Simulation summary

1. DyAlO3 (4H), P31c phase, no external stress: r2SCAN+rVV10 (remark: not checked against measurements; the 4H hexagonal cell's phonons weren't tested) average distance from Dy to its bonded neighbors 2.302 Å, Dy effective coordination number 5.9, average distance from Al to its bonded neighbors 1.894 Å, Al effective coordination number 5.9